Calculated properties

HSE06 on r2SCAN geometries gives an In atom (bonded to 5 O; 3.24 Å from the defect) at an O vacancy holding two H (charge 0; as two H on metals; the missing O was bonded to 3 In; nearest metals In at 2.1 Å, In at 2.2 Å, In at 2.2 Å, In at 3.0 Å and In at 3.4 Å) in amorphous mixed oxide of indium, gallium and zinc in the atomic proportions 4:1:1 (remark: such values missed their lab check, which had only other elements; a learned potential made the glass) a ¹¹⁵In NQCC (C_Q) of 253 MHz. r2SCAN predicts that an In atom (bonded to 5 O; 2.58 Å from the defect) at interstitial H (charge +1; as a hydroxyl; nearest metals Ga at 2.5 Å, In at 2.6 Å, Ga at 2.6 Å, In at 2.7 Å and In at 2.9 Å) in amorphous InGaO_x (In/Ga = 1/2) (remark: such values missed their lab check, which had only other elements; a learned potential made the glass) has a ¹¹⁵In NQCC (C_Q) of 218 MHz and an EFG asymmetry parameter η of 0.76. r2SCAN predicts that an In atom (bonded to 6 O at 2.11 to 2.53 Å) in amorphous mixed oxide of indium, gallium and zinc in the atomic proportions 3:2:1 (quenched structure 4, no defects) (remark: such values missed their lab check, which had only other elements; a learned potential made the glass) has a ¹¹⁵In NQCC (C_Q) of 191 MHz and an EFG asymmetry parameter η of 0.23. HSE06 on r2SCAN geometries gives an In atom (bonded to 5 O at 2.03 to 2.18 Å) in amorphous InZnO_x (In/Zn = 1/1) (quenched structure 5, no defects) (remark: such values missed their lab check, which had only other elements; a learned potential made the glass) a ¹¹⁵In NQCC (C_Q) of -166 MHz. r2SCAN gives an In atom (bonded to 6 O at 2.13 to 2.35 Å) (the higher in coupling of 2 such) in amorphous In-Zn oxide (In:Zn = 2:1) (defect-free, quenched sample 3) (remark: such values missed their lab check, which had only other elements; a learned potential made the glass) a ¹¹⁵In NQCC (C_Q) of -81 MHz and an EFG asymmetry parameter η of 0.86. r2SCAN gives an In atom (bonded to 5 O at 2.03 to 2.35 Å) (the lower in coupling of 2 such) in amorphous mixed oxide of indium, gallium and zinc in the atomic proportions 3:1:1 (quenched structure 7, no defects) (remark: such values missed their lab check, which had only other elements; a learned potential made the glass) a ¹¹⁵In NQCC (C_Q) of -249 MHz and an EFG asymmetry parameter η of 0.21. HSE06 on r2SCAN geometries gives an In atom (bonded to 5 O; to 4 O without the defect; 3.80 Å from the defect) at an O vacancy (charge 0; the missing O was bonded to 2 In and 2 Ga; nearest metals Ga at 1.7 Å, In at 2.3 Å, Ga at 2.4 Å, In at 2.5 Å and Ga at 3.5 Å) in amorphous InGaO_x (In/Ga = 3/1) (remark: such values missed their lab check, which had only other elements; a learned potential made the glass; the structure isn't a minimum in HSE06; it may ionize in a larger cell) a ¹¹⁵In NQCC (C_Q) of -174 MHz. HSE06 on r2SCAN geometries gives an In atom (bonded to 5 O; 3.70 Å from the defect) at an O vacancy (charge +2; the missing O was bonded to 2 In and 2 Ga; nearest metals Ga at 2.3 Å, Ga at 2.3 Å, In at 2.4 Å, In at 2.4 Å and In at 3.6 Å) in amorphous InGaO_x (In/Ga = 2/1) (remark: such values missed their lab check, which had only other elements; a learned potential made the glass; the sign means little, as η is near 1) a ¹¹⁵In NQCC (C_Q) of -285 MHz. r2SCAN predicts that an In atom (bonded to 4 O; to 5 O without the defect; 2.60 Å from the defect) at an O vacancy (charge +2; the missing O was bonded to 2 In, 1 Ga and 1 Zn; nearest metals Zn at 2.0 Å, Ga at 2.5 Å, In at 2.6 Å, In at 2.7 Å and Ga at 2.8 Å) in amorphous In-Ga-Zn oxide (In:Ga:Zn = 2:1:2) (remark: such values missed their lab check, which had only other elements; a learned potential made the glass) has a ¹¹⁵In NQCC (C_Q) of 215 MHz and an EFG asymmetry parameter η of 0.55. HSE06 on r2SCAN geometries gives an In atom (bonded to 5 O at 2.07 to 2.22 Å) (the higher in coupling of 2 such) in amorphous InZnO_x (In/Zn = 5/1) (quenched structure 7, no defects) (remark: such values missed their lab check, which had only other elements; a learned potential made the glass) a ¹¹⁵In NQCC (C_Q) of 386 MHz. HSE06 on r2SCAN geometries predicts that an In atom (bonded to 6 O; 3.48 Å from the defect) at an O vacancy holding two H (charge +2; as one H on metal and a hydroxyl; the missing O was bonded to 4 In; nearest metals In at 2.1 Å, In at 2.1 Å, In at 2.4 Å, In at 2.6 Å and In at 3.5 Å) in amorphous In2O3 (remark: such values missed their lab check, which had only other elements; a learned potential made the glass) has a ¹¹⁵In NQCC (C_Q) of 138 MHz. HSE06 on r2SCAN geometries gives an In atom (bonded to 5 O; to 4 O without the defect; 2.59 Å from the defect) at interstitial H (charge +1; as a hydroxyl; nearest metals Ga at 2.5 Å, In at 2.6 Å, In at 2.6 Å, In at 2.8 Å and Zn at 3.2 Å) in amorphous mixed oxide of indium, gallium and zinc in the atomic proportions 2:3:1 (remark: such values missed their lab check, which had only other elements; a learned potential made the glass; includes a lasting rearrangement of the glass) a ¹¹⁵In NQCC (C_Q) of -361 MHz.